## Gd₂Si₂O₇ in P2₁/c, monoclinic
vdW-DF2 results
largest atomic spin magnetic moment: 6.758 μB

## Cu₃NiPt₂, (001) slab, thickness t ≈ 11 Å (ordered-cell indices), Fe substitution at the outermost Cu sites
PBEsol results
largest atomic spin magnetic moment: 3.184 μB

## MnMgRb₂F₆ in P4/mmm, tetragonal
mBEEF results
remark: not the ground state
largest atomic spin magnetic moment: 4.656 μB

## laurionite-type BaHOI, Y_Ba defect, on 1 of 8 sublattice sites
optB86b-vdW results
remark: doubtful: differences from other cells or methods may come from unequal k-meshes, smearings or other settings
largest atomic spin magnetic moment: 0.398 μB